Calculated properties

Q: What does r²SCAN+rVV10 give for the reaction HfCpCl3 → Hf(C5H5)Cl2* + Cl* (HfCpCl3 = trichloro(cyclopentadienyl)hafnium) at a full inhibitor layer of bis(dimethylamino)dimethylsilane (bound by SiMe2(NMe2)2 → SiC6H17N2* + ½ H2; 1.9 per nm²), less one molecule per cell, on bare Ru(0001) slab (supercell area of 1.57 nm²) (remark: not checked against measurements)?
A: The E_TS relative to the separated reactants is -2.27 eV, the surface reaction barrier starting from the adsorbed state is 0.22 eV, the increase in TS energy caused by the inhibitor, relative to the uninhibited surface, each at its best site is 0.61 eV and the energy of the adsorbed products relative to the separated reactants is -2.59 eV.

Q: What does HSE06-D3(BJ)//r²SCAN+rVV10 give for the reaction O-H* + Hf(MeCp)2Me(OMe) → O-Hf(MeCp)2(OMe)* + CH4 (Hf(MeCp)2Me(OMe) = methoxo(methyl)bis(methylcyclopentadienyl)hafnium) at a full inhibitor layer of butylphosphonic acid (bound by BuPO3H2 + OH* → PC4H10O3* + H2O; 3.4 per nm²), less one molecule per cell, on amorphous SiO₂ surface with an OH density of 4.1 nm⁻² (supercell area of 1.45 nm²) (remark: not checked against measurements; a spectator ligand has slipped on or left its metal; one patch of a glass that a learned potential made; the slab has a lower form)?
A: The E_TS relative to the separated reactants is 0.55 eV, the surface reaction barrier starting from the adsorbed state is 1.55 eV, the increase in TS energy caused by the inhibitor, relative to the uninhibited surface, each at its best site is 1.35 eV, the energy of the adsorbed products relative to the separated reactants is -0.94 eV and the overall reaction energy, separated reactants to separated products is -1.11 eV.

Task: estimate the optB88-vdW//r²SCAN+rVV10 result for the reaction [C5H7O2]* + MoCl5 → Cl* + [C5H7O2]MoCl4* at a full inhibitor layer of acetylacetone (enol) (bound by Hacac + OH* → C5H7O2* + H2O; 3.6 per nm²), less one molecule per cell, on amorphous Al₂O₃ surface with an OH density of 7.2 nm⁻² (supercell area of 1.11 nm²) (remark: not checked against measurements; an unconfirmed saddle; one patch of a glass that a learned potential made; the slab has a lower form).
Answer: E_TS relative to the separated reactants 0.68 eV and surface reaction barrier starting from the adsorbed state 1.60 eV

Q: What does rev-vdW-DF2//r²SCAN+rVV10 give for the reaction N-H* + Hf(NMe2)4 → N-Hf(NMe2)3* + HNMe2 (Hf(NMe2)4 = tetrakis(dimethylamido)hafnium) at a full inhibitor layer of acetylacetone (enol) (bound by Hacac + NH2* → C5H7O2* + NH3; 3.4 per nm²), less one molecule per cell, on amorphous Si₃N₄ with surface densities of 4.3 NH₂ and 4.3 NH per nm² (supercell area of 1.16 nm²) (remark: not checked against measurements; its edge-sharing tetrahedra may be unusually reactive; one patch of a glass that a learned potential made; the slab has a lower form)?
A: The E_TS relative to the separated reactants is 1.43 eV, the surface reaction barrier starting from the adsorbed state is 2.33 eV, the increase in TS energy caused by the inhibitor, relative to the uninhibited surface, each at its best site is 2.07 eV, the energy of the adsorbed products relative to the separated reactants is 1.04 eV and the overall reaction energy, separated reactants to separated products is 0.92 eV.

Task: estimate the optB88-vdW//r²SCAN+rVV10 result for the reaction [C5H4N]* + Hf(NEtMe)4 → NEtMe* + [C5H4N]Hf(NEtMe)3* (Hf(NEtMe)4 = tetrakis(ethylmethylamido)hafnium) at a full inhibitor layer of pyridine (bound by pyridine → C5H4N* + ½ H2; 4.7 per nm²) on bare W(110) slab (supercell area of 1.48 nm²) (remark: not checked against measurements; a structure isn't fully relaxed; from a constrained structure, not a true saddle).
Answer: E_TS relative to the separated reactants 5.93 eV and surface reaction barrier starting from the adsorbed state 6.87 eV

Q: What does r²SCAN+rVV10 give for the reaction Mo(PhEt)2 → C16H19Mo* + H* (by C-H scission, on the surface's metal atoms; Mo(PhEt)2 = bis(ethylbenzene)molybdenum) at a full inhibitor layer of butanethiol (bound by BuSH → C4H9S* + ½ H2; 5.6 per nm²) on pristine TiN(100) (supercell area of 1.78 nm²) (remark: not checked against measurements; a structure isn't fully relaxed; from a constrained structure, not a true saddle; the inhibitors move aside, over an unknown barrier; the reference layer relaxed to a lower form)?
A: The E_TS relative to the separated reactants is 4.01 eV and the increase in TS energy caused by the inhibitor, relative to the uninhibited surface, each at its best site is 4.07 eV.